DFT results

Within DFT-PBE, the (010) facet of CoNiSi₂ [Pmc2₁, #26] (5.8 Å film) is found to have a mean distance to the closest neighbouring atom of 2.231 angstrom, a film thickness measured between the outermost atomic centers of 4.843 angstrom and a shortest interatomic distance of 2.201 angstrom.
The (112̄0) facet of SnSe₂ (tin diselenide) [P6₂22, #180] (10.0 Å film) was studied in DFT-PBE, where its mean distance to the closest neighbouring atom equals 2.552 angstrom, its film thickness measured between the outermost atomic centers equals 7.744 angstrom and its shortest interatomic distance equals 2.314 angstrom.
The (112̄0) facet of ordered PbS₀.₈Se₀.₂ [R3̄m, #166] (8.4 Å film) was studied in DFT-PBEsol, where its mean distance to the closest neighbouring atom equals 2.737 angstrom, its film thickness measured between the outermost atomic centers equals 6.334 angstrom and its shortest interatomic distance equals 2.717 angstrom.
The (101̄0) facet of ordered Hf₀.₅Ti₀.₅N [P3̄m1, #164] (5.3 Å film) was studied in DFT-PBE, where its mean distance to the closest neighbouring atom equals 2.099 angstrom, its film thickness measured between the outermost atomic centers equals 3.847 angstrom and its shortest interatomic distance equals 2.064 angstrom.
Within DFT-PBEsol, the (001) facet of WMo₂ [Fmmm, #69] (6.7 Å film) is found to have a mean distance to the closest neighbouring atom of 2.655 angstrom, a film thickness measured between the outermost atomic centers of 4.283 angstrom and a shortest interatomic distance of 2.655 angstrom.
The (101̄0) facet of NiAs-type manganese telluride (11.0 Å film) was studied in DFT-PBE (remark: not the ground state), where its mean distance to the closest neighbouring atom equals 2.808 angstrom, its film thickness measured between the outermost atomic centers equals 9.844 angstrom and its shortest interatomic distance equals 2.749 angstrom.
A sheet of TaSe2 [P63/mmc] (3 layers) was studied in PBE+D3(BJ), where its mean distance to the closest neighbouring atom equals 2.596 angstrom, its vertical distance between the top and bottom atoms equals 16.08 angstrom and its mean interlayer spacing ⟨d⟩ equals 6.357 angstrom.
A two-dimensional (2D) nanosheet of Sc₂Sb₂S₃Te₃ [Cm, #8] (2 layers) was studied in PBE+D3(BJ), where its mean distance to the closest neighbouring atom equals 2.692 angstrom, its vertical distance between the top and bottom atoms equals 16.57 angstrom and its mean interlayer spacing ⟨d⟩ equals 9.597 angstrom.
The (112̄0) facet of ordered AlP₀.₅As₀.₅ [R3m, #160] (9.9 Å film) was studied in DFT-PBEsol, where its mean distance to the closest neighbouring atom equals 2.378 angstrom, its film thickness measured between the outermost atomic centers equals 8.521 angstrom and its shortest interatomic distance equals 2.314 angstrom.
Within DFT-PBE, the (112̄0) facet of PdNi₂ [P3̄m1, #164] (4.0 Å film) is found to have a mean distance to the closest neighbouring atom of 2.415 angstrom, a film thickness measured between the outermost atomic centers of 2.776 angstrom and a shortest interatomic distance of 2.271 angstrom.
The (101̄0) facet of CaGa₂ [P6₃/mmc, #194] (11.7 Å film) was studied in DFT-PBE (remark: doubtful: the cells may differ in a second way, such as a distortion that only some of them made, so their differences needn't come from the stated change), where its mean distance to the closest neighbouring atom equals 2.857 angstrom, its film thickness measured between the outermost atomic centers equals 10.50 angstrom and its shortest interatomic distance equals 2.675 angstrom.
A two-dimensional (2D) nanosheet of Ge₃H (with Br for the outermost H) was studied in DFT-PBEsol, where its mean distance to the closest neighbouring atom equals 2.387 angstrom, its vertical distance between the top and bottom atoms equals 11.96 angstrom and its distance from a substituted site to the nearest host atom in the film equals 2.319 angstrom.